DFT results

NaLiBe3O4 (C2/m) was studied in DFT (r2SCAN), where its compression modulus equals 90 GPa. HfTa<sub>2</sub>C<sub>3</sub>(103) surface (#71) was studied in DFT (r2SCAN), where its surface energy σ equals 1.78 J m-2. K<sub>2</sub>ZnZrSeS<sub>3</sub> (#8) was studied in hybrid DFT (HSE06), where its calculated min. direct gap equals 1.30 eV and its calculated E<sub>g</sub>^SOC equals 1.29 eV. L12 ZrRh<sub>3</sub>(100) surface was studied in DFT (r2SCAN), where its surface energy σ equals 2.50 J m-2. Within r2SCAN+rVV10, NaZnN (#139) is found to have a net spin moment of 0.00 μB/atom. Ag<sub>12</sub>Al<sub>5</sub>B (#38) was studied in DFT (r2SCAN), where its net spin moment equals 0.00 μB/atom. Within r2SCAN+rVV10, NaLiZnGa<sub>2</sub>Te<sub>5</sub> (#19) is found to have a compression modulus of 33 GPa. Within DFT (r2SCAN), Sc<sub>2</sub>Hf<sub>3</sub>CN<sub>4</sub> (#139) is found to have a compression modulus of 249 GPa. LiBe<sub>2</sub>InTe<sub>4</sub> (#121) was studied in r2SCAN+rVV10, where its formation energy per atom equals -0.56 eV atom⁻¹. A neutral Cu vacancy defect in LiTlCuInS<sub>4</sub> (#82) was studied in DFT (r2SCAN), where its change in total supercell magnetisation on introducing a vacancy equals 0.00 μB. Within r2SCAN+U+rVV10, Sr<sub>3</sub>CuO<sub>2</sub>(O<sub>2</sub>)<sub>2</sub>(100) surface (#14) is found to have an E<sub>vac</sub> − E<sub>VBM</sub> of 4.60 eV. Within the study of a defect (r2SCAN+rVV10, against HSE06's band edges), the H interstitial in ZnGeTe<sub>2</sub> (#156) is found to have a defect formation enthalpy at mid-gap E<sub>F</sub> under the growth conditions most favourable to the defect of 1.70 eV. CsAg<sub>7</sub>Bi<sub>8</sub>F<sub>32</sub> (#139) was studied in DFT (PBEsol), where its compression modulus equals 74 GPa. SnSb6 (R-3m) was studied in r2SCAN+rVV10, where its ρ equals 7.00 g/cm³, its energy relative to competing phases equals 49 meV per atom, its atomisation energy per atom equals 2.85 eV atom⁻¹ and its N(E<sub>F</sub>) equals 0.54 per eV per atom. Within DFT (r2SCAN), Ca2NiAl4Si2 (I4/mmm) is found to have a compression modulus of 76 GPa. W9S16 (Cmcm) was studied in r2SCAN+rVV10, where its average volume per atom equals 18.9 Å³ per atom. Within DFT (r2SCAN), YFe<sub>5</sub>Sn (#129) is found to have a compression modulus of 100 GPa. Within DFT (r2SCAN), the (310) surface of Zr8O3N2 (C2/m) is found to have a surface energy σ of 1.92 J m-2. Within DFT (r2SCAN), SrBeF<sub>4</sub>(011) surface (#14) is found to have a surface energy σ of 0.42 J m-2. SrLa<sub>2</sub>O<sub>3</sub>S (#160) was studied in DFT (r2SCAN), where its ρ equals 5.50 g/cm³, its energy relative to competing phases equals 43 meV per atom and its atomisation energy per atom equals 6.31 eV atom⁻¹. Within DFT (r2SCAN), LiIn<sub>5</sub>Se<sub>8</sub> (#166) is found to have an average volume per atom of 25.9 Å³ per atom. Within r2SCAN+rVV10, 3R delafossite YCuO<sub>2</sub>(01-12) surface (against: GaAs) is found to have an ionization potential (semilocal DFT) of 4.68 eV and an electron affinity χ from a semilocal functional of 1.79 eV. Within DFT (r2SCAN), inverse spinel MgIn<sub>2</sub>O<sub>4</sub>(101) surface (#74) is found to have a surface energy σ of 1.65 J m-2. Within DFT (r2SCAN), NiRh<sub>3</sub>Pt<sub>2</sub> (#123) is found to have a modulus of rigidity (G) of 126 GPa and a tensile modulus of 326 GPa.